First-principles data

Compound & System & Functional & Remark & Lattice parameter a [angstrom] & Cell length b [angstrom] & c lattice parameter [angstrom] \\
\hline
polar Pca2₁ orthorhombic Hf₀.₅Zr₀.₅O₂ & (001) film at -3% biaxial strain, one quasi-random Hf16Zr16O64 cell & LDA & not checked against measurements & 5.042 & 4.847 & 5.127 \\